## bare Mo(110) surface versus an amorphous Si3N4 surface with 4.3 NH2 per nm² and 4.3 NH per nm², initial uptake of MoCl5 after the inhibitor benzotriazole (100 Pa; a full layer wherever it stays), at 10 Pa precursor
transition-state theory on rev-vdW-DF2//r²SCAN+rVV10 (no better than guessing on published processes) results
remark: this method missed its lab check on sticking probabilities; first steps on ideal surfaces, not a film's selectivity; one patch of a glass that a learned potential made; the limits are for a further step that takes 1 s or no time; the slab has a lower form; this approach missed its lab check on selectivity; uptake on Mo(110) may be too high; uptake on Si3N4 is rough
lower limit of log10 of the uptake-rate ratio Mo(110)/Si3N4 at 250 °C: 13.4
lower limit of log10 of the uptake-rate ratio Mo(110)/Si3N4 at 400 °C: 11.7
lower limit of log10 of the uptake-rate ratio Mo(110)/Si3N4 at 550 °C: 10.7
upper limit of log10 of the uptake rate on Mo(110) over that on Si3N4 at 250 °C: 25.6
upper limit of log10 of the uptake rate on Mo(110) over that on Si3N4 at 400 °C: 21.2
upper limit of log10 of the uptake rate on Mo(110) over that on Si3N4 at 550 °C: 18.4